| crystal | space group | theory | total magnetic moment per atom [μB/atom] |
|---|---|---|---|
| Co2Si3 | P-3m1 | r2SCAN meta-GGA | 0.00 |
| Ni3GeS5 | Cmcm | r2SCAN+rVV10 | 0.00 |